Computed values

At the r²SCAN+rVV10 level, ordered Ba0.5Sr0.5Bi2O6 (C2/m) (remark: doubtful: it includes the strain energy of another functional's geometry) shows a formation energy per atom of -1.57 eV per atom.

According to WC, Mg2O4Sn (Pbam) (remark: doubtful: it includes the strain energy of another functional's geometry) has a formation energy per atom of -2.29 eV per atom.

According to HSE06+D3(BJ), Nb6S3SeSi3Te2 (P31m) (remark: doubtful: it includes the strain energy of another functional's geometry) has a formation energy per atom of -0.64 eV per atom.

According to PBEsol, α-O8V2Zn3 has a formation energy per atom of -1.97 eV per atom.

According to PET-OMat-S (machine-learned potential), Fe4Pd5 (I4/mmm) has a formation energy per atom of -0.06 eV per atom.

According to PET-OMat-S (machine-learned potential), Ag2GeTe3 (Cmc2_1) has a formation energy per atom of -0.09 eV per atom.

According to BEEF-vdW, Ge4SiTa3 (P-43m) has a formation energy per atom of 0.91 eV per atom.

At the HSE06 level, Al3O6Y (C2/c) shows a formation energy per atom of -3.29 eV per atom.

According to r²SCAN+D3(BJ)-ATM, Pt3S2Se8Ta2 (C2/m) (remark: doubtful: it includes the strain energy of another functional's geometry) has a formation energy per atom of -0.63 eV per atom.

At the PET-MAD-S 1.6 (machine-learned potential) level, ordered BeZnTe1.5S0.5 (Cm) shows a formation energy per atom of -0.58 eV per atom.

At the SevenNet-l3i5 (machine-learned potential) level, Nb2Ru6TaTi3 (P-3m1) shows a formation energy per atom of -0.51 eV per atom.

According to HSE06, AlN6NbW4 (P3m1) has a formation energy per atom of -0.26 eV per atom.

According to r2SCAN, CaIrPtSn4Sr (Amm2) has a formation energy per atom of -0.69 eV per atom.

According to r2SCAN, F6KLiRhTl (F-43m) has a formation energy per atom of -2.45 eV per atom.

At the r²SCAN+D3(BJ) level, an atomically thin sheet of ordered InTe0.25Se0.375S0.375 (Cm) (1 monolayer) shows a formation energy per atom of -0.57 eV per atom.

At the PBEsol level, ordered BaSn2.75Ge0.25 (Imm2) shows a formation energy per atom of -0.51 eV per atom.

At the HSE06 level, Ba2HgSb2 (Cmc2_1) shows a formation energy per atom of -0.99 eV per atom.

According to PBEsol, AgCoHf4 (P4/mmm) has a formation energy per atom of -0.19 eV per atom.

At the r²SCAN+D3(BJ) level, B3C3Mo4Sc4 (P-1) (remark: doubtful: it includes the strain energy of another functional's geometry) shows a formation energy per atom of -0.42 eV per atom.

According to LDA, As3WY (P2_1/m) (remark: doubtful: it includes the strain energy of another functional's geometry) has a formation energy per atom of -0.09 eV per atom.

At the N12 level, TaRuCu2 (I4/mmm) (remark: doubtful: it includes the strain energy of another functional's geometry) shows a formation energy per atom of -0.06 eV per atom.

At the LDA level, MgO3Zr (Pnma) (remark: doubtful: it includes the strain energy of another functional's geometry) shows a formation energy per atom of -3.44 eV per atom.

According to PET-OMAD-S+D3(BJ) (machine-learned potential), 1T-HfS2 (P-3m1) has a formation energy per atom of -1.72 eV per atom.

According to mBEEF, Ba2InO4 (I4/mmm) (remark: doubtful: it includes the strain energy of another functional's geometry) has a formation energy per atom of -2.27 eV per atom.

According to LDA, YScIr (P-62m) (remark: doubtful: it includes the strain energy of another functional's geometry) has a formation energy per atom of -0.75 eV per atom.

According to optB88-vdW, A15 AuNb3 (remark: doubtful: it includes the strain energy of another functional's geometry) has a formation energy per atom of -0.07 eV per atom.

At the HSE06 level, Al3BNP3 (Cm) shows a formation energy per atom of -0.48 eV per atom.

According to r²SCAN+SOC, Mo3Nb4W2 (P-3m1) (remark: doubtful: it includes the strain energy of another functional's geometry) has a formation energy per atom of -0.09 eV per atom.

At the TPSS level, CsCuRb4Sb2 (R-3m) (remark: doubtful: it includes the strain energy of another functional's geometry) shows a formation energy per atom of -0.34 eV per atom.

According to PBEsol, Al2Ti (Pmmn) has a formation energy per atom of -0.20 eV per atom.

At the RPA@r²SCAN level, thortveitite (O7Sc2Si2) (C2/m) shows a formation energy per atom of -3.47 eV per atom.

At the MACE-MPA-0 (machine-learned potential) level, Cr3Pd2 (I4/mmm) (remark: doubtful: it relaxed to a cell whose proportions differ from the given one's by over 8%) shows a formation energy per atom of 0.09 eV per atom.